Computed values

Task: estimate the DFT (LDA) result for Fe2Rh in Fd-3m.
Answer: theoretical band gap 0.00 eV

Q: What does HISS give for monoclinic InGa2Al3As4Sb2 in Cm?
A: The theoretical band gap is 1.19 eV.

Q: What does vdW-DF3-opt2 give for rhombohedral Ag2HfWO6 in R-3 (on the lattice of Na2HfWO6)?
A: The theoretical band gap is 1.55 eV.

Q: What does DSH+SOC give for Tl2PdCl3Br in Amm2?
A: The theoretical band gap is 3.28 eV.